{"formula": "4H-silicon carbide", "case": "Cu_i, polytype 4H, defect charge +1, defect conc. 1E20/cm3, excl. free-carrier scattering", "xc": "PBEsol (partly with r²SCAN force constants) + T-matrix and Boltzmann transport", "remark": "the same calculation in r2SCAN missed its lab check on dopants that give free carriers; the defect's scattering is probably a little low; from a small supercell, whose images affect the defect strongly", "mean phonon scattering rate at 2 THz due solely to defect-induced IFC changes [ns⁻¹]": 0.081, "mean phonon scattering rate at 3 THz due solely to defect-induced IFC changes [ns⁻¹]": 0.45, "mean phonon scattering rate at 4 THz due solely to defect-induced IFC changes [ns⁻¹]": 1.7, "mean phonon scattering rate at 6 THz due solely to defect-induced IFC changes [ns⁻¹]": 13, "mean phonon scattering rate at 8 THz due solely to defect-induced IFC changes [ns⁻¹]": 63, "mean phonon scattering rate at 12 THz due solely to defect-induced IFC changes [ns⁻¹]": 93}